crystal & symmetry & system & functional & result \\
\hline
fluorite-type PtSn2 & - & -1.2% (110) biaxial strain & WC & density of states within about 0.2 eV of the Fermi level 0.354 states/eV per atom; mean Fermi velocity 8.688 10⁵ m/s \\
CsAuS & Cmcm & - & r2SCAN+rVV10 & volume 32.3 Å³/atom \\